Calculated properties

formula  system  method  remark  result
TiN(100) (clean surface)  tricarbonyl(trimethylenemethane)ruthenium adsorbed on a full inhibitor layer of methanethiol (bound by MeSH → CH3S* + ½ H2; 6.2 per nm²), 1.78 nm² cell, gas at 10 Pa  transition-state theory on r²SCAN+rVV10  not checked against measurements; with estimated vibrations  log10 θeq of the intact molecule at 250 °C, neglecting reactions -9.9
amorphous Al2O3 film surface with an areal OH density of 7.2/nm²  bis(ethylcyclopentadienyl)ruthenium adsorbed on a full inhibitor layer of bis(dimethylamino)dimethylsilane (bound by SiMe2(NMe2)2 + H* → SiC4H12N* + C2H7N; 1.8 per nm²), less one molecule per cell,, 1.11 nm² cell, gas at 10 Pa  transition-state theory on HSE06-D3(BJ)//r²SCAN+rVV10  not checked against measurements; one patch of a glass that a learned potential made; the slab has a lower form; with estimated vibrations  log10 θeq of the intact molecule at 250 °C, neglecting reactions -2.9
clean Ir(111)  butanethiol adsorbed, 1.02 nm² cell, gas at 10 Pa  transition-state theory on optB88-vdW//r²SCAN+rVV10  not checked against measurements  log10 θeq of the intact molecule at 250 °C, neglecting reactions 0.0
bare Ru(0001)  tetrakis(dimethylamido)hafnium adsorbed on a full inhibitor layer of benzotriazole (bound by benzotriazole → C6H5N3*; 1.9 per nm²), 1.57 nm² cell, gas at 10 Pa  transition-state theory on optB88-vdW//r²SCAN+rVV10  not checked against measurements; with estimated vibrations  log10 θeq of the intact molecule at 250 °C, neglecting reactions -6.2
amorphous HfO2 film surface with an areal OH density of 6.7/nm²  dimethylbis(methylcyclopentadienyl)hafnium adsorbed on a full inhibitor layer of (dimethylamino)trimethylsilane (bound by SiMe3(NMe2) + H* → SiC3H9* + C2H7N; 2.5 per nm²), less one molecule per cell,, 1.19 nm² cell, gas at 10 Pa  transition-state theory on HSE06-D3(BJ)//r²SCAN+rVV10  not checked against measurements; one patch of a glass that a learned potential made; with estimated vibrations  log10 θeq of the intact molecule at 250 °C, neglecting reactions -2.9
hydroxylated m-ZrO2(-111), bridging OH coverage 4.5 nm⁻²  methoxo(methyl)bis(methylcyclopentadienyl)hafnium adsorbed, 1.33 nm² cell, gas at 10 Pa  transition-state theory on HSE06-D3(BJ)//r²SCAN+rVV10  not checked against measurements; includes a rearrangement of the surface  log10 θeq of the intact molecule at 250 °C, neglecting reactions -0.5
methylated amorphous SiO2 with 2.8 Si-CH3/nm² and 1.4 OH/nm² (model of SiOCH)  bis(cyclopentadienyl)dihydridomolybdenum adsorbed, 1.45 nm² cell, gas at 10 Pa  transition-state theory on rev-vdW-DF2//r²SCAN+rVV10  not checked against measurements; one patch of a glass that a learned potential made; the slab may have a lower form  log10 θeq of the intact molecule at 250 °C, neglecting reactions -6.5
amorphous TiO2 film surface with an areal OH density of 4.1/nm²  MoOF4 adsorbed, 1.46 nm² cell, gas at 10 Pa  transition-state theory on optB88-vdW//r²SCAN+rVV10  not checked against measurements; one patch of a glass that a learned potential made  log10 θeq of the intact molecule at 250 °C, neglecting reactions -2.6
amorphous Si3N4 with surface densities of 4.3 NH2 and 4.3 NH per nm²  Mo(CO)6 adsorbed on a full inhibitor layer of 2,2,6,6-tetramethyl-3,5-heptanedione (enol) (bound by Hthd + NH2* → C11H19O2* + NH3; 1.7 per nm²), less one molecule per cell,, 1.16 nm² cell, gas at 10 Pa  transition-state theory on rev-vdW-DF2//r²SCAN+rVV10  not checked against measurements; one patch of a glass that a learned potential made; the reference layer relaxed to a lower form; the slab has a lower form; with estimated vibrations  log10 θeq of the intact molecule at 250 °C, neglecting reactions -8.4
clean W(110)  HfCl4 adsorbed on a full inhibitor layer of p-toluidine (bound by toluidine → C7H8N* + ½ H2; 2.0 per nm²), less one molecule per cell,, 1.48 nm² cell, gas at 10 Pa  transition-state theory on r²SCAN+rVV10  not checked against measurements; with estimated vibrations  log10 θeq of the intact molecule at 250 °C, neglecting reactions 0.0
amorphous Si2N2O with 1.7 NH2, 3.4 OH and 3.4 NH per nm²  tetrakis(dimethylamido)hafnium adsorbed, 1.18 nm² cell, gas at 10 Pa  transition-state theory on rev-vdW-DF2//r²SCAN+rVV10  not checked against measurements; crowded by its periodic images; one patch of a glass that a learned potential made; the adsorbed molecule has a nearly broken bond; the slab has a lower form  log10 θeq of the intact molecule at 250 °C, neglecting reactions -11.0
clean Mo(110)  MoO2Br2 adsorbed on a full inhibitor layer of acetic acid (bound by AcOH → C2H3O* + O* + ½ H2; 3.9 per nm²), 1.54 nm² cell, gas at 10 Pa  transition-state theory on rev-vdW-DF2//r²SCAN+rVV10  not checked against measurements; with estimated vibrations  log10 θeq of the intact molecule at 400 °C, neglecting reactions -2.1
clean Cu(111)  (cyclopentadienyl)tris(dimethylamido)hafnium adsorbed on a full inhibitor layer of ethanol (bound by EtOH → C2H5O* + ½ H2; 4.7 per nm²), 1.48 nm² cell, gas at 10 Pa  transition-state theory on optB88-vdW//r²SCAN+rVV10  not checked against measurements; with estimated vibrations  log10 θeq of the intact molecule at 250 °C, neglecting reactions -8.6
amorphous InGaZnO4 with 6.9 OH per nm²  Mo(CO)6 adsorbed, 1.16 nm² cell, gas at 10 Pa  transition-state theory on ωB97M-V//r²SCAN+rVV10  not checked against measurements; one patch of a glass that a learned potential made; the slab has a lower form  log10 θeq of the intact molecule at 250 °C, neglecting reactions -6.5